Simulation summary

Compound	System	Method	Remark	Result
W(110) (clean surface)	HfCl4 adsorbed on a full inhibitor layer of C6H6 (bound by C6H6 → C6H5* + ½ H2; 2.7 per nm²), less one molecule per cell,, 1.48 nm² supercell	transition-state theory on rev-vdW-DF2//r2SCAN+rVV10	not checked against measurements; with estimated vibrations	Arrhenius activation energy of molecular desorption (250 °C) 2.39 eV; log10 of the rate constant of molecular desorption in s⁻¹ (150 °C) -10.1; log10 of the rate constant of molecular desorption in s⁻¹ (250 °C) -4.7; log10 of the rate constant of molecular desorption in s⁻¹ (350 °C) -1.0
amorphous Si3N4 with 4.3 NH2 and 4.3 NH per nm²	methoxo(methyl)bis(methylcyclopentadienyl)hafnium adsorbed on a full inhibitor layer of acetic acid (bound by AcOH + NH2* → C2H3O2* + NH3; 4.3 per nm²), 1.16 nm² cell	transition-state theory on optB88-vdW//r2SCAN+rVV10	not checked against measurements; one patch of a glass that a learned potential made; the slab has a lower form; with estimated vibrations	Arrhenius activation energy of molecular desorption (250 °C) 1.00 eV; log10 of the rate constant of molecular desorption in s⁻¹ (150 °C) 6.8; log10 of the rate constant of molecular desorption in s⁻¹ (250 °C) 9.1; log10 of the rate constant of molecular desorption in s⁻¹ (350 °C) 10.7
non-crystalline SiO2 with 4.1 surface OH groups per square nanometer	bis(acetylacetonato)dicarbonylruthenium adsorbed, 1.45 nm² supercell	transition-state theory on r2SCAN+rVV10	not checked against measurements; one patch of a glass that a learned potential made; the slab has a lower form	Arrhenius activation energy of molecular desorption (250 °C) 1.24 eV; log10 of the prefactor of molecular desorption in s⁻¹ (250 °C) 20.5; log10 of the rate constant of molecular desorption in s⁻¹ (150 °C) 5.7; log10 of the rate constant of molecular desorption in s⁻¹ (250 °C) 8.6; log10 of the rate constant of molecular desorption in s⁻¹ (350 °C) 10.5; log10 of the rate constant of molecular desorption in s⁻¹ (450 °C) 11.8
non-crystalline Al2O3 with 7.2 surface OH groups per square nanometer	WCl5 adsorbed, 1.11 nm² supercell	transition-state theory on rev-vdW-DF2//r2SCAN+rVV10	not checked against measurements; includes a surface proton's move; one patch of a glass that a learned potential made; the adsorbed molecule has a nearly broken bond; the slab has a lower form	Arrhenius activation energy of molecular desorption (250 °C) 1.85 eV; log10 of the rate constant of molecular desorption in s⁻¹ (150 °C) -3.1; log10 of the rate constant of molecular desorption in s⁻¹ (250 °C) 1.1; log10 of the rate constant of molecular desorption in s⁻¹ (350 °C) 3.9; log10 of the rate constant of molecular desorption in s⁻¹ (450 °C) 6.0